Simulation summary

| Compound | Case | Method | Remark | Result |
|---|---|---|---|---|
| reduced-density amorphous InGaZnO4 (ρ = 5.53 g cm⁻³) | O atom (neighbours Ga at 1.85 Å (which has 4 O), Ga at 1.89 Å (4 O), Zn at 2.03 Å (4 O); 2.53 Å from the defect) at an O vacancy (charge +2; the missing O was bonded to 1 In, 1 Ga and 1 Zn; nearest metals Zn at 2.4 Å, In at 2.5 Å, Ga at 2.7 Å, Zn at 3.0 Å and In at 3.2 Å), convolved with a 1 eV broadening function, energies calibrated on the observed peak of ZnO | r²SCAN with half a core hole | such values missed their lab check; a learned potential made the glass | O K-edge absorption onset at a cross section of 0.25 Mb 532.90 eV; normalized first moment of the O K-edge XAS spectrum over 528–548 eV 538.70 eV; energy of the sole O K-edge XANES peak 535.7 eV |
| amorphous indium zinc oxide with an atomic In:Zn ratio of 1:3 | O atom (of those within 4 Å) whose 1s level changes most at an O vacancy (charge +2) | r²SCAN with half a core hole | such values missed their lab check; a learned potential made the glass; some sites include a lasting rearrangement of the glass | mean O K-edge absorption onset over 34 sites (cross-section threshold 0.25 Mb, 1 eV broadening, calibrated to the measured ZnO peak) 531.37 eV; minimum O K-edge absorption onset over 34 sites (cross-section threshold 0.25 Mb, 1 eV broadening, calibrated to the measured ZnO peak) 530.68 eV; maximum O K-edge absorption onset over 34 sites (cross-section threshold 0.25 Mb, 1 eV broadening, calibrated to the measured ZnO peak) 531.89 eV; 1σ(E_onset) for O K-edge absorption over 34 sites 0.29 eV; photon energy at which the O K-edge cross-section first reaches 0.25 Mb, averaged over the 8 sites bonded to 2 In and 2 Zn (1 eV broadening, calibrated to the measured ZnO peak) 531.30 eV; photon energy at which the O K-edge cross-section first reaches 0.25 Mb, averaged over the 14 sites bonded to 1 In and 3 Zn (1 eV broadening, calibrated to the measured ZnO peak) 531.53 eV |
| amorphous indium zinc oxide with an atomic In:Zn ratio of 1:5 | O atom (neighbours Zn at 1.93 Å (which has 4 O), Zn at 1.97 Å (4 O), In at 2.08 Å (5 O)), defect-free quenched configuration #1, spectral broadening 1 eV, measured ZnO peak used as the energy calibration standard | r²SCAN with a full core hole | such values missed their lab check; a learned potential made the glass | O K-edge absorption onset at a cross section of 0.25 Mb 531.22 eV; normalized first moment of the O K-edge XAS spectrum over 528–548 eV 538.39 eV; O K-edge NEXAFS peak position (1st of 2) 534.6 eV; O K-edge NEXAFS peak energy (2nd peak out of 2) 547.3 eV |
| amorphous indium gallium zinc oxide with an atomic ratio of In:Ga:Zn = 2:3:1 | O atom (of a hydroxyl; neighbours Ga at 1.91 Å (which has 5 O), In at 2.37 Å (6 O); H at 0.974 Å; 0.97 Å from the defect) at interstitial H (charge +1; as a hydroxyl; nearest metals Ga at 2.3 Å, Ga at 2.6 Å, In at 2.6 Å, In at 3.0 Å and Ga at 3.0 Å), convolved with a 1 eV broadening function, energies calibrated on the observed peak of ZnO | r²SCAN with a full core hole | such values missed their lab check; a learned potential made the glass | O K-edge absorption onset at a cross section of 0.25 Mb 533.22 eV; normalized first moment of the O K-edge XAS spectrum over 528–548 eV 539.17 eV; O K-edge NEXAFS peak position (1st of 3) 536.2 eV; O K-edge NEXAFS peak energy (2nd peak out of 3) 537.8 eV; O K-edge XAS peak energy E_peak (3rd of 3) 540.9 eV |